First-principles data

* In2AlP2As (space group P3m1): GW (G0W0@PBE) theoretical band gap Eg 1.37 eV
* BN2Sc (space group R-3m, no. 166): rev-vdW-DF2 density of states within about 0.2 eV of the Fermi energy 0.015 states/eV per atom
* cubic perovskite barium titanate, +2.4% biaxial strain in the (001) plane: PW91 CBM effective mass 0.65 mₑ; vs measured: unstrained BaTiO3 (phase not stated): electron mass 10 m_e (smallest effective mass, slightly oxygen-deficient)
* AlAs4Ga3 (space group P3m1, no. 156): GGA-PBE theoretical band gap Eg 0.41 eV; vs measured: Ga0.75Al0.25As (alloy, F-43m): band gap 1.81 eV (film, 300 K, direct, reflectivity)
* NbPtYZn (space group Pm, no. 6), +1% biaxial strain in the (001) plane: GGA-PBE V/N 19.7 Å³ per atom
* Ca2NH (space group P-3m1), +1.5% shear strain between [11-20] and [1-100]: HSE06@PBE theoretical minimum direct band gap 2.849 eV
* CuCr2S2Te2 (space group Cm), -2.25% biaxial strain in the (100) plane: MACE-MPA-0 (machine-learned potential) strain energy per atom 6.708 meV per atom, average in-plane stress (σxx + σyy)/2 (tensile > 0) -2.330 GPa
* Co7Ge2Si2 (space group P3m1, no. 156): r²SCAN magnetic moment 0.48 μB per atom